Simulation summary

Crystal  Symmetry  Theory  Result
Sc3Ag2Sn  Cmmm  r2SCAN  states at the Fermi level 0.81 per eV per atom
CaFeO14P4V  P1, #1  r²SCAN+U  mean Bader basin volume (Ca) 12.9 Å³; mean Bader basin volume (Fe) 7.6 Å³; mean Bader basin volume (V) 7.9 Å³; mean Bader basin volume (P) 2.8 Å³; mean Bader basin volume (O) 15.5 Å³
AgAl4Ga  P2/c, #13  r2SCAN  interband ε2 (0.5 eV) 182; interband ε2 (0.75 eV) 110; interband ε2 (1 eV) 88; interband ε2 (1.25 eV) 71; interband ε2 (1.5 eV) 60; interband ε2 (2 eV) 29
AlMgSc2  Fm-3m, #225  r2SCAN  colour CIELAB (L*) 80; colour CIELAB (a*) -3; colour CIELAB (b*) 4; colour CIELAB (C*) 5
Ba2YNpO6  C2/m  r²SCAN+U  electrons per atom (filled shells, Np 5f) 3.6; band centre from the valence band top (filled shells, Np 5f) -1.77 eV; electrons per atom (filled shells, O 2p) 4.9; band centre from the valence band top (filled shells, O 2p) -2.93 eV
BaGeMg2Pt  I4mm, #107  r2SCAN  mean Bader basin volume (Ba) 26.7 Å³; mean Bader basin volume (Mg) 7.4 Å³; mean Bader basin volume (Pt) 40.0 Å³; mean Bader basin volume (Ge) 37.1 Å³
AlAu4Mn  C2/m, #12  r²SCAN + spin-orbit coupling  magnetic anisotropy constant 0.44 MJ/m³; magnetic anisotropy energy 0.27 meV per magnetic atom
monoclinic C5V6  C2/m, #12  r2SCAN  elastic constant (C44) 191 GPa; elastic constant (C55) 203 GPa; elastic constant (C66) 180 GPa; elastic constant (C15) -6.6 GPa; elastic constant (C25) 14.3 GPa; elastic constant (C35) 0.8 GPa
pyrochlore gadolinium hafnate  -  r2SCAN  Curie Weiss temperature -13 K
RbLiSnSb2  I-4m2  r²SCAN+rVV10  permittivity at 633 nm (ε1) 12; permittivity at 633 nm (ε2) 4.2
Li2RhAl  F-43m  r2SCAN  plasma frequency 6.77 eV; rms Fermi velocity 8.77 ×10⁵ m/s; resistivity times mean free path 9.54 ×10⁻¹⁶ Ω m²
RaGd2PtO5  P4/mbm  r2SCAN  volume 14.7 Å³ per atom
CeNSb  P4/nmm, #129  r2SCAN  nearest neighbours (Ce–N) 2.30 Å; nearest neighbours (Sb–Sb) 3.05 Å
La2NiSb4  P-4m2, #115  r²SCAN+rVV10  states at the Fermi level per eV per atom of its element (La 5d) 0.44; states at the Fermi level per eV per atom of its element (La 4f) 0.088; states at the Fermi level per eV per atom of its element (Ni 3d) 0.73; states at the Fermi level per eV per atom of its element (Sb 5s) 0.020; states at the Fermi level per eV per atom of its element (Sb 5p) 0.37
Ag12In6Mg  R-3, #148  r2SCAN  quadrupole coupling size (In) 156 MHz; highest NQR line (In) 25.7 MHz
C12H12Cl3N2Sb  P-1, #2  r²SCAN + spin-orbit coupling  r2SCAN gap with the coupling 2.88 eV